Mg7Hg8TcSe8S8 (R3m) was studied in r²SCAN+rVV10, where its total magnetic moment per atom equals 0.0 μ_B/atom.

Fe2TiO4 (C2/m) was studied in r²SCAN+U, where its total magnetic moment per atom equals 1.1 μ_B/atom. As measured, Fe2TiO4 (spinel, Fd-3m) has a saturation moment per atom of 0.0514 μB.

Within r²SCAN+U, triclinic Co7CuO32S7Te (P1, #1) is found to have a total magnetic moment per atom of 0.0 μ_B/atom.

rhombohedral CaCl6K3Na (R-3c, #167) was studied in r2SCAN, where its total magnetic moment per atom equals 0.0 μ_B/atom.

tetragonal Ge2HfNaOTaV2 (P4/nmm, #129) was studied in r2SCAN, where its total magnetic moment per atom equals 0.0 μ_B/atom.

tetragonal Bi8Mn16Ni3Zn (P422, #89) was studied in r2SCAN, where its total magnetic moment per atom equals 2.3 μ_B/atom.

cubic GaNaO2 (Fd-3m, #227) was studied in r²SCAN+rVV10, where its total magnetic moment per atom equals 0.0 μ_B/atom.

Within r2SCAN, hexagonal BCo4Y (P6/mmm, #191) (remark: the magnetic order is undecided) is found to have a total magnetic moment per atom of 0.8 μ_B/atom. Measurements on it find a saturation moment per atom of 0.442 μB (CeCo4B type, 4.2 K).